HSE06 gives interstitial Cu in α-quartz SiO2 in P3221 (charge 0, spin 1/2, about C2 symmetry, nucleus: O with 2 Si at 1.63 to 1.64 Å and 1 Cu at 2.15 Å, 2.15 Å from the atom with the most spin, mean of 2 alike) (remark: this charge is never the stable one) a PAW-sphere p spin population of the atom of 0.007 electrons.
HSE06 on r2SCAN geometries predicts that a Ga atom (bonded to 4 O; 3.59 Å from the defect) at an O vacancy holding one H (charge +1; as H on metal; the missing O was bonded to 3 In and 1 Ga; nearest metals In at 2.2 Å, Ga at 2.3 Å, In at 2.3 Å, In at 2.7 Å and Ga at 3.6 Å) in amorphous InGaZnO4 (remark: such values missed their lab check; a learned potential made the glass) has a nuclear quadrupole coupling constant C_Q of ⁷¹Ga of -9.6 MHz.